First-principles data

With r2SCAN meta-GGA, we obtain for Ba2LaSc2O6 (I4/mmm) a G-modulus of 62 GPa and an elastic modulus (E) of 158 GPa.
Calculations on Ta5Ge2Si (I4/mcm) with r2SCAN meta-GGA yield a G-modulus of 111 GPa and an elastic modulus (E) of 284 GPa.
With r²SCAN+rVV10, we obtain for Li16V3S11 (R-3m) a G-modulus of 41 GPa and an elastic modulus (E) of 99 GPa.
With r2SCAN meta-GGA, we obtain for Sc2Ti3B2C4 (P63/mmc) a G-modulus of 169 GPa and an elastic modulus (E) of 403 GPa.
Calculations on Ti3TaAl8 (Imm2) with r2SCAN meta-GGA yield a G-modulus of 91 GPa and an elastic modulus (E) of 219 GPa.
Calculations on CdS (C2/m) with r²SCAN+rVV10 yield a G-modulus of 11 GPa and an elastic modulus (E) of 29 GPa. As measured, CdS (P63mc) has a Young's modulus of 45 GPa. As measured, CdS (hexagonal, P63mc) has a shear modulus of 15 GPa (293 K, polycrystal average from single-crystal data).
With r²SCAN+rVV10, we obtain for alpha-MoTe2 a G-modulus of 19 GPa and an elastic modulus (E) of 49 GPa.
Calculations on Ti5Si3Te (C2/c) with r2SCAN meta-GGA yield a G-modulus of 81 GPa and an elastic modulus (E) of 199 GPa.
Calculations on ordered BaThSb0.5As1.5 (R-3m) with r²SCAN+rVV10 yield a G-modulus of 35 GPa and an elastic modulus (E) of 88 GPa.
With DFT (PBEsol), we obtain for NiGaGe (R-3m) a G-modulus of 39 GPa and an elastic modulus (E) of 107 GPa.
With r2SCAN meta-GGA, we obtain for LiCaZnAlO4 (I-4) a G-modulus of 43 GPa and an elastic modulus (E) of 112 GPa.
With r2SCAN meta-GGA, we obtain for Pd6Ge5Sb (P21/m) a G-modulus of 43 GPa and an elastic modulus (E) of 116 GPa.
With r²SCAN+U, we obtain for MgNiIr5CdB2 (Cmmm) a G-modulus of 89 GPa and an elastic modulus (E) of 237 GPa.
Calculations on Fe7Rh2Al (P4/mmm) with r2SCAN meta-GGA yield a G-modulus of 92 GPa and an elastic modulus (E) of 239 GPa.
Calculations on MoO2 (I41/amd) with r²SCAN+U yield a G-modulus of 48 GPa and an elastic modulus (E) of 133 GPa.
With r²SCAN+rVV10, we obtain for SnVO4 (Cmmm) a G-modulus of 117 GPa and an elastic modulus (E) of 301 GPa.